{"compound": "Q³ α-cristobalite SiO2(101) surface (4.9 SiOH nm⁻²)", "system": "band of the bend of CH bonded to two C and Ru (mixed with the C-C stretch of CH bonded to two C and Ru; the highest in wavenumber of 6 such; 2 modes per cell) at the reacting site after the step O-H* + RuCpEt(CO)2 → O-Ru(C5H5)(CO)2* + C2H6, A_cell = 1.6 nm²", "method": "r2SCAN+rVV10", "remark": "not checked against measurements; the product may have lower forms", "out-of-plane IR intensity per cell [km/mol]": 6.3}